crystal  space group  system  theory  remark  result
h-boron nitride  -  Mg interstitial (Mg_i)  r²SCAN+rVV10  -  distance from the Mg atom to its nearest neighbour, B (charge +1) 2.22 Å
zinc-blende BP  F-43m  interstitial Mg  hybrid DFT (HSE06)  this charge state isn't settled  distance from the Mg atom to its nearest neighbour, B (charge +1) 2.08 Å; distance from the Mg atom to its nearest neighbour, B (charge 0) 2.07 Å